First-principles data

compound; space group; theory; E(VB) − E(VB−1) [eV]
CaSnSr; Pnma; r2SCAN; 0.14
O₄RbTlU; I4mm; r2SCAN; 0.42
C20H14F4O4; P-1; r²SCAN+rVV10; 0.02
InMo₂O₈Y; P-3m1; r²SCAN+U; 1.11
GeIrMnTi; F-43m; r2SCAN; 0.00
elemental bromine (Br); Cmce; r²SCAN+rVV10; 0.00
H₆LiNaZn₂; C2/c; r2SCAN; 0.00
barium disulfate (BaS₂O₇); P-1; r2SCAN; 0.04
Ba6Te5Se; C2/m; r²SCAN+rVV10; 0.00
BaCu₄P₁₀; R3m; r2SCAN; 0.10
C₁₃H₁₃F₃N₂O₄S; P-1; r²SCAN+rVV10; 0.01
Zn2O(SO4); C2/m; r2SCAN; 0.11
GeCPH₆Cl₃; P1; r²SCAN+rVV10; 1.41
BiGaHfO₅; C2/c; r2SCAN; 0.48
C8H8CuF6N4Sb; P-1; r²SCAN+rVV10; 0.12
Cs₃H₈Re; I-42m; r2SCAN; 2.66
Br₆NaTl₅; C2/m; r²SCAN+rVV10; 0.15
Cs3TeO4Cl; P-43m; r²SCAN+rVV10; 0.00
HgKLiS₂; I-4m2; r2SCAN; 0.09
tungsten sulfide selenide (WSeS); P-3m1; r²SCAN+rVV10; 0.00
Y₂(CO₃)₂(C₂O₄)·2H₂O; Cmcm; r²SCAN+rVV10; 0.00
CeAcBeN3; P21/m; r2SCAN; 0.00
F₁₂Fr₄Ga₂KLi; R-3m; r2SCAN; 0.00
Br₂PSbSr₄; P2/m; r²SCAN+rVV10; 0.22